* amorphous Ga-Zn oxide (Ga:Zn = 1:2), Zn atom (bonded to 4 O; 3.30 Å from the defect) at interstitial H (charge -1; as a hydroxyl; nearest metals Ga at 2.4 Å, Ga at 2.5 Å, Zn at 2.8 Å, Ga at 2.8 Å and Zn at 3.3 Å): r²SCAN (remark: such values missed their lab check; a learned potential made the glass; it may ionize in a larger cell; metals trap two of the electrons, and in HSE06 such forms are almost never as stable as charge +1; includes a lasting rearrangement of the glass) quadrupole coupling C_Q of ⁶⁷Zn 23.2 MHz, field-gradient asymmetry η 0.07
* amorphous In-Ga-Zn oxide (In:Ga:Zn = 1:1:4), Zn atom (bonded to 5 O; 3.60 Å from the defect) at interstitial H (charge -1; as H on metal; nearest metals Zn at 1.6 Å, Ga at 2.2 Å, Ga at 2.6 Å, Ga at 3.0 Å and Zn at 3.1 Å): LAK on r2SCAN geometries (remark: such values missed their lab check; a learned potential made the glass; usually not the lowest form at this charge; includes a lasting rearrangement of the glass) quadrupole coupling C_Q of ⁶⁷Zn 18.2 MHz
* amorphous gallium zinc oxide with an atomic Ga:Zn ratio of 1:5, Zn atom (bonded to 4 O; 3.18 Å from the defect) at an O vacancy holding one H (charge +1; as H on metal; the missing O was bonded to 2 Ga and 1 Zn; nearest metals Ga at 1.9 Å, Ga at 2.0 Å, Zn at 2.6 Å, Zn at 3.0 Å and Zn at 3.4 Å): HSE06 on r2SCAN geometries (remark: such values missed their lab check; a learned potential made the glass) quadrupole coupling C_Q of ⁶⁷Zn -11.8 MHz
* amorphous indium zinc oxide with an atomic In:Zn ratio of 1:2, Zn atom (bonded to 4 O at 1.90 to 2.04 Å), sample 4, generated by quenching, no defect introduced: LAK on r2SCAN geometries (remark: such values missed their lab check; a learned potential made the glass; the sign means little, as η is near 1) quadrupole coupling C_Q of ⁶⁷Zn 12.6 MHz
* amorphous 5:1:6 indium-gallium-zinc oxide, Zn atom (bonded to 5 O; 3.85 Å from the defect) at interstitial H (charge +1; as a hydroxyl; nearest metals Zn at 2.4 Å, Zn at 2.4 Å, In at 2.6 Å, Ga at 2.7 Å and In at 2.9 Å): r²SCAN (remark: such values missed their lab check; a learned potential made the glass) quadrupole coupling C_Q of ⁶⁷Zn -21.6 MHz, field-gradient asymmetry η 0.80
* amorphous 1:3:6 indium-gallium-zinc oxide, Zn atom (bonded to 4 O; 3.81 Å from the defect) at an O vacancy (charge +2; the missing O was bonded to 1 Ga and 3 Zn; nearest metals Zn at 2.3 Å, Zn at 2.5 Å, Zn at 2.6 Å, Ga at 2.8 Å and Zn at 3.2 Å): r²SCAN (remark: such values missed their lab check; a learned potential made the glass; includes a lasting rearrangement of the glass) quadrupole coupling C_Q of ⁶⁷Zn -23.6 MHz, field-gradient asymmetry η 0.39
* amorphous indium zinc oxide with an atomic In:Zn ratio of 1:5, Zn atom (bonded to 5 O; to 4 O without the defect; 3.03 Å from the defect) at interstitial H (charge -1; as a hydroxyl; nearest metals Zn at 2.4 Å, Zn at 2.4 Å, Zn at 2.7 Å, Zn at 2.7 Å and Zn at 3.0 Å): LAK on r2SCAN geometries (remark: such values missed their lab check; a learned potential made the glass; it may ionize in a larger cell; metals trap two of the electrons, and in HSE06 such forms are almost never as stable as charge +1; includes a lasting rearrangement of the glass; the sign means little, as η is near 1) quadrupole coupling C_Q of ⁶⁷Zn -12.7 MHz
* amorphous 2:3:1 indium-gallium-zinc oxide, Zn atom (with a share of the trapped electrons; neighbours O at 1.96 and 2.02 Å; H at 1.84 Å; nearest metal Ga at 2.46 Å; 1.58 Å from the defect) at an O vacancy holding one H (charge -1; as H on metal; the missing O was bonded to 1 In, 2 Ga and 1 Zn; nearest metals Zn at 1.6 Å, Ga at 2.0 Å, Ga at 2.1 Å, In at 2.5 Å and Ga at 2.9 Å): LAK on r2SCAN geometries (remark: such values missed their lab check; a learned potential made the glass; it may ionize in a larger cell; metals trap two of the electrons, and in HSE06 such forms are almost never as stable as charge +1) quadrupole coupling C_Q of ⁶⁷Zn 21.3 MHz, field-gradient asymmetry η 0.68
* amorphous In-Zn oxide (In:Zn = 1:1), Zn atom (neighbours O at 1.87, 1.87 and 1.93 Å; nearest metal In at 3.04 Å; 2.4 Å from the defect) at an O vacancy (charge +2; the missing O was bonded to 2 In and 2 Zn; nearest metals Zn at 2.4 Å, In at 2.5 Å, Zn at 2.7 Å, In at 2.8 Å and Zn at 2.9 Å): r²SCAN (remark: such values missed their lab check; a learned potential made the glass) quadrupole coupling C_Q of ⁶⁷Zn 55.0 MHz, field-gradient asymmetry η 0.22
* amorphous 3:2:1 indium-gallium-zinc oxide, Zn atom (bonded to 4 O at 1.93 to 2.11 Å), sample 3, generated by quenching, no defect introduced: LAK on r2SCAN geometries (remark: such values missed their lab check; a learned potential made the glass) quadrupole coupling C_Q of ⁶⁷Zn 21.4 MHz
* amorphous gallium zinc oxide with an atomic Ga:Zn ratio of 1:1, Zn atom (bonded to 4 O at 1.92 to 2.01 Å), sample 6, generated by quenching, no defect introduced: LAK on r2SCAN geometries (remark: such values missed their lab check; a learned potential made the glass) quadrupole coupling C_Q of ⁶⁷Zn -14.3 MHz
* amorphous gallium zinc oxide with an atomic Ga:Zn ratio of 2:1, Zn atom (bonded to 3 O; to 4 O without the defect; 2.42 Å from the defect) at interstitial H (charge -1; as a hydroxyl; nearest metals Ga at 2.3 Å, Zn at 2.4 Å, Ga at 2.5 Å, Ga at 2.5 Å and Zn at 2.7 Å): r²SCAN (remark: such values missed their lab check; a learned potential made the glass; metals trap two of the electrons; includes a lasting rearrangement of the glass) quadrupole coupling C_Q of ⁶⁷Zn -20.7 MHz, field-gradient asymmetry η 0.82